Computed values

With ωB97M-V/SMD//B3LYP-D4 with no outer waters, we obtain for the aqueous conversion of [La(HSO4)(H2O)7]²⁺ (square antiprismatic, singlet, ligand bound by 1 sulfuryl O, protonated at sulfuryl O) to [La(HSO4)(H2O)8]²⁺ (capped square antiprismatic, singlet, ligand bound by 1 sulfuryl OH, protonated at coordinated sulfuryl O) (balanced by liquid water; ligand, in any protonation state: sulfate) (remark: not checked against measurements) a standard Gibbs energy change (ΔG°, 25 °C) of 18.1 kJ/mol. Calculations on SiH3SiHSiH3 adsorbed on Ni/Si-terminated NiSi(111) precovered with 1.9 dmap per nm² (1.54 nm² cell, dmap: 1-dimethylamino-2-propoxide) with rev-vdW-DF2 (remark: the layer has a lower arrangement that the search missed) yield a net Bader charge of the adsorbate of -0.20 e, a work function shift upon adsorption of 0.68 eV and a highest harmonic wavenumber of the adsorbate of 2176 cm-1. Calculations on a free-standing (001) film of 6 cation layers cut from polar orthorhombic (Pca21) Hf0.5Zr0.5O2 (polar axis c, Hf and Zr in alternate planes, 1×2 cell, with 2 × (OH⁻ added on the positive face and H⁺ added on the negative face), doped with 2 Sc for Hf and 1 O vacancy per 53 Å² cell, dopants in the middle layers) with r2SCAN+rVV10 (remark: not checked against measurements) yield an average change in bond vectors upon doping, cation layer 1 counted from the polarization-positive face of 0.03 Å, an average change in bond vectors upon doping, cation layer 2 counted from the polarization-positive face of 0.04 Å, an average change in bond vectors upon doping, cation layer 3 counted from the polarization-positive face of 0.16 Å, an average change in bond vectors upon doping, cation layer 4 counted from the polarization-positive face of 0.31 Å, an average change in bond vectors upon doping, cation layer 5 counted from the polarization-positive face of 0.50 Å and an average change in bond vectors upon doping, cation layer 6 counted from the polarization-positive face of 0.48 Å. With rev-vdW-DF2 on r2SCAN+rVV10 geometries, we obtain for the reaction Si-O + H2 → Si-H + H-O of one molecule with one Si-O bond in MgSiO<sub>3</sub> glass (on average for 3 bonds taken as representative) (remark: the same calculation in r2SCAN+rVV10 missed its lab check on reaction energies; a learned potential made the glass; the search is unsure in glasses with a metal) a ΔE<sub>rxn</sub> (vs. free molecule + empty glass, negative = favourable) of 1.78 eV. Calculations on Ir(cod) adsorbed on Ir(100) (cod: 1,5-cyclooctadiene) with rev-vdW-DF2 yield a nearest-neighbor distance from adsorbate Ir to surface Ir of 2.63 Å, a maximum Ir–C bond distance in the adsorbate of 2.21 Å and a maximum C-C bond length within the adsorbate of 1.54 Å. Calculations on V_O near the a-HfO<sub>2</sub>/1L-WS<sub>2</sub> interface (3.2 Å into the amorphous HfO2 from interface 1, total charge 0, reaction: among the atoms of the O vacancy + H2, a step that breaks Hf-H and forms Hf-H) with HISS (remark: one path at one site in one model; the start was held apart, and is no minimum; not checked against measurements) yield an initial-state energy on the reaction path, measured from the bare neutral site and isolated H<sub>2</sub> of -0.26 eV. With HISS, we obtain for Au on Mg's site in MgO (Fm-3m) (net spin 1 μB at charge +2 and 2 μB at charge +1) (remark: the spin is unsure; a lower electronic state was found; such barriers missed their lab check, and real ones can be far lower) a classical barrier to electron trapping by the defect in charge state +2, from configuration-coordinate curves of 2.39 eV and a Marcus barrier height for hole trapping at the defect with charge +1 of 0.00 eV. Calculations on [Mn(C<sub>2</sub>H<sub>4</sub>NO<sub>2</sub>)(OH)(H<sub>2</sub>O)<sub>3</sub>] in water (distorted octahedral, sextet, ligand bound by 1 amine N and 1 carboxyl O; ligand, in any protonation state: glycinate) with ωB97M-V/SMD//B3LYP-D4 with no outer waters yield a q<sub>IAO</sub>(Mn) of 1.41 e, a q<sub>IAO</sub>(gly) of -0.79 e, a q<sub>IAO</sub>(OH ligand) of -0.81 e, an IAO charge per coordinated H2O (avg.) of 0.07 e, an IAO partial charge of the most positively charged hydrogen atom of 0.428 e and a spin population on Mn of 4.78. Calculations on the reaction Co(iPr-amd)2(g) + 2 SiH3Cl(g) → CoSi2(s) + 4 CH3CCH(g) + 2 CH3CN(g) + 8 H2(g) + N2(g) + 2 HCl(g) (iPr-amd: N,N'-diisopropylacetamidinate) with ωB97M(2) with measured sublimation enthalpies and rev-vdW-DF2's formation energy of the solid (remark: the same calculation in ωB97M-V missed its lab check) yield a heat of reaction at 298 K (ΔH) of 10.71 eV. With transition-state theory on PBEsol, we obtain for a single Mg adatom at a type-A step edge (square microfacet) of Rh(111) (remark: the same calculation in r2SCAN+rVV10 missed its lab check on barriers; the prefactor is assumed, and may be tenfold off) an exchange rate per path for step descent at 25 °C of 1.8e-05 s⁻¹, an exchange rate per path for step descent at 100 °C of 0.050 s⁻¹, an exchange rate per path for step descent at 250 °C of 430 s⁻¹ and an exchange rate per path for step descent at 400 °C of 65000 s⁻¹. Calculations on the etch step H(g) → H (on the site's own Si), with the surface's N-Si parted (the first reaction of H• near the Si-N back bond (to *NH) of (*N)2(*NH)SiF) on β-Si<sub>3</sub>N<sub>4</sub>(0001) slab covered with 6.0 F/nm² and 6.0 NH/nm² (1.50 nm² slab model) with r2SCAN+rVV10 (remark: the saddle may be that of another motion) yield a Si-H distance at the transition state (a bond that the reaction forms) of 1.50 Å. Calculations on the reaction GeH3SiH3(g) + H* → SiH3* + GeH4(g) (exchange with a surface group; the molecule's Si atom gives one of its own H atoms to the leaving group, and takes the surface's) at a surface Si atom on (111)-oriented Si surface capped with H atoms (lateral cell size 1.15 nm²) with transition-state theory on HSE06-D3(BJ)//r2SCAN+rVV10 with a CCSD(T) cluster correction (remark: not checked against measurements) yield a log10(k<sub>f</sub>/s⁻¹) at 800 °C starting from the adsorbed pre-reaction complex of 2.9.